compound, symmetry, theory, remark, result
monoclinic Au2AsTe, "Cm, monoclinic", r²SCAN+rVV10, -, principal component of the electric field gradient at the arsenic site 13.1 ×10²¹ V/m²; As quadrupolar asymmetry parameter η_Q 0.13; modulus of the arsenic nuclear quadrupole coupling e²Qq/h 98.6 MHz; highest As NQR frequency 49.4 MHz; principal component of the electric field gradient at the tellurium site 21.9 ×10²¹ V/m²; Te quadrupolar asymmetry parameter η_Q 0.77
hexagonal NaBaP, "P-62m, hexagonal", r²SCAN+rVV10, -, n(Ba 5p) per atom summed over filled states 6.0; Ba 5p-band center vs. VBM (occupied states) -13.15 eV; n(P 3p) per atom summed over filled states 4.9; P 3p-band center vs. VBM (occupied states) -1.06 eV
Dion–Jacobson RbNaCa2Nb4O13, -, DFT-r2SCAN, -, E_hull 41 meV per atom; cohesive energy per atom 6.21 eV/atom; crystallographic density D_x 4.38 g/cm3
orthorhombic Co7O2(AsO6)(AsO4), "Imma, orthorhombic", DFT-HSE06, -, calculated bandgap 2.94 eV
triclinic C49H26, "P1, triclinic", r²SCAN+rVV10 shifted to the HSE06 gap, -, "RI at 589 nm (vibration direction 29° from a) 1.65; refractive index at 16° from [001] at a wavelength of 589 nm 2.47; RI (λ = 589 nm, close to the ac-plane normal) 3.07"
Y3PdAl3Sn2, P-62m, DFT-r2SCAN, -, shear elastic modulus 47.2 GPa; E-modulus 119 GPa; Poisson's ratio ν 0.26; crystallographic density D_x 5.80 g/cm3; modulus of hydrostatic compression 80.3 GPa; universal elastic anisotropy index 0.85
La2NiIr3Sb4, P-4m2, DFT-r2SCAN, -, principal component of the electric field gradient at the lanthanum site -2.74 ×10²¹ V/m²; La quadrupolar asymmetry parameter η_Q 0.70; modulus of the lanthanum nuclear quadrupole coupling e²Qq/h 13.6 MHz; highest La NQR frequency 2.77 MHz; principal component of the electric field gradient at the nickel site 0.44 ×10²¹ V/m²; Ni quadrupolar asymmetry parameter η_Q 0.00
tetragonal vanadium(IV) carbonate (V(CO3)2), "I-42d, tetragonal", r²SCAN+U shifted to the HSE06 gap, -, calculated absorption threshold measured from the band-gap energy 0.22 eV; optical absorption edge at 10 μm⁻¹ (direct transitions only) 3.61 eV; direct absorption coefficient at 589 nm 0.00 per μm; ideal PCE at 0.5 μm absorber thickness (direct transitions only) 10.5 %
monoclinic Y6BTe5, "C2/m, monoclinic", r²SCAN+rVV10, -, Y 4d PDOS at E_F (states/eV/Y atom) 0.85; B 2p PDOS at E_F (states/eV/B atom) 0.080; Te 5s PDOS at E_F (states/eV/Te atom) 0.005; Te 5p PDOS at E_F (states/eV/Te atom) 0.069
orthorhombic Ba2Pd3, "Cmce, orthorhombic", DFT-r2SCAN, -, D(E_F) 0.22 per eV per atom
monoclinic NaCa2TiCl8, "P2/m, monoclinic", DFT-HSE06, -, calculated bandgap 2.88 eV
monoclinic CuCoSe4, "P21/c, monoclinic", DFT-r2SCAN, -, mean Bader basin volume V_Bader of Cu 12.1 Å³; mean Bader basin volume V_Bader of Co 10.9 Å³; mean Bader basin volume V_Bader of Se 21.1 Å³
tetragonal Ba3MgIn2, "P4/mmm, tetragonal", DFT-r2SCAN, -, V/N 39.8 Å3/atom
Sr2Pt4Zn3Al, P-4m2, DFT-r2SCAN, -, density of states at the Fermi level with spin-orbit coupling 0.36 per eV per atom
tetragonal CaYCu2, "P4/mmm, tetragonal", DFT-r2SCAN, -, imaginary part of the dielectric constant due to interband transitions at 0.5 eV 40; imaginary part of the dielectric constant due to interband transitions at 0.75 eV 51; imaginary part of the dielectric constant due to interband transitions at 1 eV 19; imaginary part of the dielectric constant due to interband transitions at 1.25 eV 9.6; imaginary part of the dielectric constant due to interband transitions at 1.5 eV 8.2; imaginary part of the dielectric constant due to interband transitions at 2 eV 6.3
monoclinic IrAgBi6, "C2/m, monoclinic", r²SCAN+rVV10, -, D(E_F) 0.44 per eV per atom
tetragonal BaCoRuP2, "I-4m2, tetragonal", DFT-r2SCAN, "metallic, and in good metals electrons carry most of the heat", Pugh ratio (K/G) 1.68; longitudinal speed of sound 5.34 km/s; transverse wave speed c_T 3.07 km/s; average acoustic velocity 3.41 km/s; characteristic Debye temperature Θ 382 K; minimal lattice thermal conductivity (k_min) 0.90 W/mK
monoclinic Ba2ScCl7, "P21/c, monoclinic", DFT-HSE06, -, calculated bandgap 5.13 eV
tetragonal WNi9Ge2, "P4/mmm, tetragonal", DFT-r2SCAN, -, average Bader charge of W 0.84 e; average Bader charge of Ni -0.13 e; average Bader charge of Ge 0.15 e
monoclinic Li3Sc2AlS6, "C2/m, monoclinic", r²SCAN shifted to the HSE06 gap, -, optical absorption edge at 1 μm⁻¹ (direct transitions only) 3.38 eV; calculated absorption threshold measured from the band-gap energy 0.74 eV; optical absorption edge at 10 μm⁻¹ (direct transitions only) 3.56 eV; direct absorption coefficient at 589 nm 0.00 per μm; ideal PCE at 0.5 μm absorber thickness (direct transitions only) 1.5 %
monoclinic Pr2(I2O6)(IO3)4, "P21/c, monoclinic", DFT-r2SCAN, -, electron density-of-states effective mass 5.4 m_0; conduction-band effective DOS at 300 K 3.2e+20 per cm³; energy separation to the next conduction band 0.00 eV; m_h 5.8 m_0; hole density-of-states effective mass 5.3 m_0; effective density of states in the valence band at 300 K 3.1e+20 per cm³
CaEuZn2Ge2, P-3m1, DFT-r2SCAN, -, shortest Zn–Ge bond length 2.47 Å; shortest Ca–Ge bond length 3.23 Å; shortest Eu–Zn bond length 3.26 Å
orthorhombic Sc3Ga3Al2, "Cmcm, orthorhombic", DFT-r2SCAN, -, average Bader charge of Sc 1.44 e; average Bader charge of Ga -1.89 e; average Bader charge of Al 0.68 e
tetragonal TiVAl2, "P4/mmm, tetragonal", DFT-r2SCAN, -, unscreened Drude plasma energy 3.30 eV; lowest unscreened intraband plasma energy over electric-field directions 2.98 eV; position of the lowest plasmon resonance 16.46 eV; solar absorptance of an opaque sample 44 %; visible light transmission (VLT) through a 10 nm film 22 %; bandwidth of hyperbolic dispersion 0.00 eV